Calculated properties

With DFT (r2SCAN), we obtain for Sr2MnN3 in P-1, no. 2 a volume dependence of the magnetic moment, ∂ln m/∂ln V of 0.96 and a bulk modulus under hydrostatic loading of 92.4 GPa.
With DFT (r2SCAN), we obtain for Sc2VGaC in P4/mmm, no. 123 a volume dependence of the magnetic moment, ∂ln m/∂ln V of 1.65 and a bulk modulus under hydrostatic loading of 117 GPa.
With DFT (r2SCAN), we obtain for Nb6MoFe in I4/mmm, no. 139 a volume dependence of the magnetic moment, ∂ln m/∂ln V of 2.34 and a bulk modulus under hydrostatic loading of 183 GPa.
With DFT (r2SCAN), we obtain for CaLa5Mg6 in Cmmm, no. 65 a volume dependence of the magnetic moment, ∂ln m/∂ln V of 5.63 and a bulk modulus under hydrostatic loading of 32.0 GPa.
Calculations on Ti2VO5(OH) in P21/c, no. 14 with r2SCAN+U yield a volume dependence of the magnetic moment, ∂ln m/∂ln V of 0.16 and a bulk modulus under hydrostatic loading of 164 GPa.
With DFT (r2SCAN), we obtain for Ti2Fe2RuIrGa2 in P-4m2, no. 115 a volume dependence of the magnetic moment, ∂ln m/∂ln V of 2.90 and a bulk modulus under hydrostatic loading of 208 GPa.
With DFT (r2SCAN), we obtain for ZrTiSb in I4/mmm, no. 139 a volume dependence of the magnetic moment, ∂ln m/∂ln V of 3.53 and a bulk modulus under hydrostatic loading of 118 GPa.
With DFT (r2SCAN), we obtain for Cr3PtB3 in Cmcm, no. 63 a volume dependence of the magnetic moment, ∂ln m/∂ln V of 2.08 and a bulk modulus under hydrostatic loading of 175 GPa.